HSE06 gives a neutral Ge-on-Ni antisite (4-fold site) in Ca2AuNi3Ge4 (P-4m2) (30-atom cell) a density of states within about 0.4 eV of the Fermi level of 0.324 states/eV per atom.
HSE06 gives a neutral Hf vacancy (V_Hf) in Ti₂HfNb₂C₅ (#160) (supercell size: 40 atoms) a density of states within about 0.4 eV of the Fermi level of 0.211 states/eV per atom.
GGA-PBEsol gives Au incorporated on the Mn sublattice (Au_Mn) in MnAl (manganese aluminum) (#221) (sublattice concentration 1/16) a density of states within about 0.4 eV of the Fermi level of 0.940 states/eV per atom, a spin polarisation near the Fermi level of -72.02 %, a net spin moment of the cell of 26.38 μB and a largest spin moment on one atom of 2.298 μB.
HSE06 predicts that a neutral Cu vacancy (V_Cu) (site 2 of 4) in AgCu₈In₃ (#156) (supercell size: 36 atoms) has a density of states within about 0.4 eV of the Fermi level of 0.253 states/eV per atom.
OFR2 predicts that TiHfCN (#99) has a density of states within about 0.4 eV of the Fermi level of 0.290 states/eV per atom.
TM gives ZrPtPd₄ (#216) a density of states within about 0.4 eV of the Fermi level of 0.653 states/eV per atom.
BEEF-vdW predicts that a neutral Zr vacancy (V_Zr) (7-fold site) in Zr₅Pb₃Sb (#193) (supercell size: 36 atoms) has a density of states within about 0.4 eV of the Fermi level of 0.628 states/eV per atom.
GGA-PBEsol predicts that a neutral Ga vacancy (V_Ga) in Ca₂Pt₂GaSn₃ (#8) (supercell size: 32 atoms) has a density of states within about 0.4 eV of the Fermi level of 0.351 states/eV per atom.
GGA-PBEsol gives a neutral As vacancy (Vac_As) in VPd₅As (#123) (supercell size: 28 atoms) a density of states within about 0.4 eV of the Fermi level of 0.696 states/eV per atom, a spin polarisation near the Fermi level of 63.23 %, a net spin moment of the cell of 4.71 μB and a largest spin moment on one atom of 1.266 μB.
HISS gives Ta₄Sn₈Pt₄PSe₃₁ (#156) a density of states within about 0.4 eV of the Fermi level of 0.189 states/eV per atom.
r²SCAN gives MgScGa (#194) a density of states within about 0.4 eV of the Fermi level of 0.292 states/eV per atom.
r²SCAN gives Pb substituting for Ag (site 1 of 5) in Au3Ag12Cu (P4/mmm) (1 in 24) a density of states within about 0.4 eV of the Fermi level of 0.292 states/eV per atom.